| Formula | Space group | Case | Method | Result |
|---|---|---|---|---|
| kyawthuite (BiSbO<sub>4</sub>) | C2/c, No. 15 | +1.2% shear deformation between [010] and [001] | GGA-PBEsol | effective mass of electrons 0.71 m_0 |
| Zr2GeSiO8 | I-4 | - | r²SCAN | calculated lowest direct bandgap 4.818 eV |